Crystal & Symmetry & Theory & Result \\
\hline
Be2TeSe & Pmn21 & r2SCAN+rVV10 & mass density 4.75 g/cm3; decomposition energy (negative if stable) 32 meV/atom; atomisation energy per atom 3.92 eV atom⁻¹ \\
hexagonal scandium nickel silicide Sc2Ni3Si & #194 & r2SCAN & mass density 5.98 g/cm3; decomposition energy (negative if stable) -37 meV/atom; atomisation energy per atom 5.18 eV atom⁻¹; density of states at the Fermi level 0.45 per eV per atom \\